DFT results

crystal, symmetry, case, method, remark, result
chalcopyrite BeSiAs2, -, -, DFT-r2SCAN, -, elongation of the equilibrium morphology 1.02; equilibrium morphology flatness 1; fraction of the Wulff shape covered by the predominant {hkl} family 46 %; weighted surface energy γ̄ (Wulff shape) 1.049 J/m²; E_form (5 nm NP) -0.136 eV atom⁻¹; ECS sphericity 0.94
Co2Ge (210) surface, Pnma, -, DFT-r2SCAN, -, surface formation energy 1.4 J/m²
Pd3Au13, C2/m, -, DFT-r2SCAN, -, net magnetic moment μ 0.0 μB per atom
CsBi4Se7 (51-2) surface, C2/m, -, DFT-r2SCAN, -, ionisation energy 5.0 eV
BaMgO2, P3_121, Fe interstitial (Fe_i), "the study of a defect (r2SCAN, against HSE06's band edges)", -, mid-gap defect formation energy in the most favourable chemical-potential limit 2.00 eV; interstitial formation energy at mid-gap (elemental reference) 2.00 eV
RbDyCdSe3, Cmcm, -, a fit to the RPA's screening (on r2SCAN's bands), -, range-separation parameter 1.20 Å⁻¹
TiV2O4 (310) surface, Fd-3m, -, r2SCAN+U+rVV10, -, surface formation energy 1.9 J/m²
Zr4PTe5 (100) surface, C2/m, -, DFT-r2SCAN, -, surface formation energy 0.2 J/m²
SbTeSe3 (011) surface, P2_1/m, -, r2SCAN+rVV10, perhaps lowered by a distortion, surface formation energy 0.2 J/m²
La2NiAl6Si4, R-3m, -, DFT-r2SCAN, -, theoretical density 3.88 g/cc; E_compound − E_competing phases -6 meV per atom; E_coh 4.54 eV atom⁻¹; electronic DOS g(E_F) 0.22 per eV per atom
CaScNi (010) surface, Cmcm, -, RPBE, -, H adsorption energy (RPBE) -0.60 eV; CH3 adsorption energy (RPBE) 0.39 eV; DFT-RPBE adsorption energy of atomic hydrogen minus that of CH3 -0.99 eV
Ag2GeO3, P2_12_12_1, -, r2SCAN+rVV10, -, theoretical density 6.60 g/cc; E_compound − E_competing phases 35 meV per atom; E_coh 4.13 eV atom⁻¹